CdZnSeTe (P3m1), -3% uniaxial strain along [1-100] by PET-MAD-S 1.6 (machine-learned potential) -> ΔE vs. the undeformed cell 4.508 meV per atom, axial stress under uniaxial loading (tensile positive) -1.622 GPa
Ba2PbSnO6 (P4/mmm), +1.5% uniaxial strain along [100] by DFT-PBEsol -> ΔE vs. the undeformed cell 1.919 meV per atom, axial stress under uniaxial loading (tensile positive) 2.850 GPa
rock salt AgCl, (111) in-plane biaxial strain of +1.6% by DFT-PBE -> ΔE vs. the undeformed cell 0.992 meV per atom, mean in-plane stress (negative in compression) 0.495 GPa
MgSnN2 (R3m), +2% biaxial strain in the (11-20) plane by DFT (LDA) -> ΔE vs. the undeformed cell 8.077 meV per atom, mean in-plane stress (negative in compression) 4.562 GPa
ordered In0.5Ga0.5Te (I222, orthorhombic), (010) in-plane biaxial strain of +1% by DFT-PBEsol -> ΔE vs. the undeformed cell 0.977 meV per atom, mean in-plane stress (negative in compression) 0.572 GPa
Co10B4CTe (I422), -3% biaxial strain in the (001) plane, other dimensions held by DFT-PBE (remark: doubtful) -> ΔE vs. the undeformed cell 30.65 meV per atom
Mg3FeB8 (Cmmm), +1.5% biaxial strain in the (001) plane by DFT (r2SCAN) (remark: doubtful) -> ΔE vs. the undeformed cell 4.981 meV per atom, mean in-plane stress (negative in compression) 5.774 GPa
ordered Hg0.5Zn0.5Te (P3m1, trigonal), (0001) in-plane biaxial strain of -0.75% by DFT (LDA) -> ΔE vs. the undeformed cell 0.933 meV per atom, mean in-plane stress (negative in compression) -0.650 GPa
LaSb2 (Cmce, orthorhombic), (001) in-plane biaxial strain of -2.4% by PET-OMat-S (machine-learned potential) -> ΔE vs. the undeformed cell 13.51 meV per atom, mean in-plane stress (negative in compression) -3.161 GPa
ScSn3Si4 (Pm-3m, cubic), (001) in-plane biaxial strain of +1.5% by GFN1-xTB (tight binding) -> ΔE vs. the undeformed cell 7.560 meV per atom, mean in-plane stress (negative in compression) 4.139 GPa
ScPb2NbO6 (Amm2), -1% biaxial strain in the (001) plane by PET-OMAD-S (machine-learned potential) -> ΔE vs. the undeformed cell 2.030 meV per atom, mean in-plane stress (negative in compression) -2.412 GPa
MnFe2 (Fmmm, orthorhombic), (010) in-plane biaxial strain of -1.6% by MEAM (force field) -> ΔE vs. the undeformed cell 5.892 meV per atom, mean in-plane stress (negative in compression) -5.115 GPa